Calculated properties

SnGe15 (Cm), point defect Sn_Ge^{0} (site 14 of 15), 48-atom cell, Sn-rich by r²SCAN → energy of formation 0.24 eV
In7As5Sb2 (Cm), point defect F_i^{0}, 42-atom cell, from the pure elements by rev-vdW-DF2 (remark: doubtful: it includes the strain energy of another functional's geometry) → energy of formation -2.50 eV
TaRu6Al5 (Cmmm), neutral Ru vacancy (next to 7 Al, 6 Ru and 1 Ta), 36-atom cell, from the pure elements by HSE06 (remark: doubtful: it includes the strain energy of another functional's geometry) → energy of formation 2.27 eV
Mg3Zn3S4Se2 (Cm), point defect V_Zn^{0} (site 2 of 3), 36-atom cell, from the pure elements by HSE06 → energy of formation 4.12 eV
LaScGa2 (P4/mmm), point defect V_La^{0}, 32-atom cell, from the pure elements by vdW-DF (remark: doubtful: it includes the strain energy of another functional's geometry) → energy of formation 0.95 eV
SrSnS2 (Pmn21), point defect V_S^{0} (next to 5 Sn and 1 Sr), 32-atom cell, from the pure elements by LAK (remark: doubtful: it includes the strain energy of another functional's geometry) → energy of formation 2.65 eV
W11Mo5 (Pm), point defect V_Mo^{0} (site 3 of 4), 32-atom cell, W-rich by HSE06 (remark: doubtful: it includes the strain energy of another functional's geometry) → energy of formation 4.12 eV
WMoAl2 (P4mm), point defect W_Mo^{0}, 32-atom cell, from the pure elements by LDA (remark: doubtful: it includes the strain energy of another functional's geometry) → energy of formation 0.24 eV
In3Al3P5As (P1), point defect V_P^{0} (site 4 of 5), 24-atom cell, from the pure elements by SevenNet-l3i5+D3(BJ) (machine-learned potential) → energy of formation 3.09 eV
Ga7P3Sb4 (Cm), neutral Ga vacancy (site 7 of 7), 42-atom cell, from the pure elements by r2SCAN+D3(BJ)-ATM (remark: doubtful: it includes the strain energy of another functional's geometry) → energy of formation 1.77 eV
Ba2Al4Si3Ge (P-4m2), neutral Al vacancy (site 1 of 3), 30-atom cell, from the pure elements by MS0 (remark: doubtful: it includes the strain energy of another functional's geometry) → energy of formation -0.34 eV
La3YSb4 (Cmmm), point defect O_i^{0}, 32-atom cell, from the pure elements by PBEsol → energy of formation -2.64 eV
Sr2PtH4 (I4/mmm), point defect V_Sr^{0}, 35-atom cell, from the pure elements by LDA (remark: doubtful: it includes the strain energy of another functional's geometry) → energy of formation 5.38 eV
Ba4PtAg2 (P-1), point defect Ag_Pt^{0}, 35-atom cell, from the pure elements by r2SCAN+D3(BJ) → energy of formation 1.70 eV
Pt5Ag7 (Pm), point defect V_Ag^{0} (site 6 of 7), 36-atom cell, Ag-rich by r²SCAN → energy of formation 1.14 eV
Mg3AgIn12 (P4/mmm), point defect N_i^{0}, 32-atom cell, from the pure elements by r²SCAN → energy of formation 0.56 eV
PtNi5GeSi5 (Pm), point defect Pt_Ni^{0} (next to 1 Ge and 5 Si), 24-atom cell, from the pure elements by r²SCAN → energy of formation -0.23 eV
Y3Sc3In2N8 (P2/m), point defect V_N^{0} (next to 1 In, 2 Sc and 3 Y), 32-atom cell, from the pure elements by PBEsol → energy of formation 3.05 eV
Y2GeCl2 (R-3m), point defect Cl_Ge^{0}, 35-atom cell, from the pure elements by r2SCAN+D3(BJ) → energy of formation -1.29 eV
NiCu5Al6 (Cmmm), point defect V_Al^{0} (next to 6 Al, 6 Cu and 2 Ni), 36-atom cell, from the pure elements by r²SCAN → energy of formation 0.87 eV
K3Mn2O8 (R-3m), neutral K vacancy (6-fold site), 26-atom cell, from the pure elements by r2SCAN+rVV10 → energy of formation 4.37 eV
Ba3Ti2PbO9 (P-3m1), point defect V_Ba^{0} (site 2 of 2), 30-atom cell, from the pure elements by PBEsol (remark: doubtful: the cell isn't fully relaxed) → energy of formation 9.04 eV
Zr2MoSi2 (P4/mbm), point defect V_Zr^{0}, 30-atom cell, from the pure elements by SevenNet-0 (machine-learned potential) → energy of formation 3.48 eV
Be2H4BNO3F2 (R3), point defect B_Be^{0} (site 1 of 2), 52-atom cell, from the pure elements by BEEF-vdW (remark: doubtful: it includes the strain energy of another functional's geometry) → energy of formation 5.57 eV